Calculated properties

Compound & Symmetry & Case & Functional & Strain energy [meV/atom] & Average in-plane normal stress (+ tensile, − compressive) [GPa] \\
\hline
TaW2Mo3C6 & P3m1 & +1.5% biaxial strain in the (0001) plane & PET-MAD-S 1.6 (machine-learned potential) & 9.970 & 9.941 \\